Simulation summary

## a-InGaZnO₄ at a low density of 5.24 g/cm³, Zn atom (bonded to 4 O at 1.86 to 2.05 Å), defect-free, quenched sample 4
r2SCAN with semicore states results
remark: such values missed their lab check; a learned potential made the glass
C_Q(⁶⁷Zn): -25.9 MHz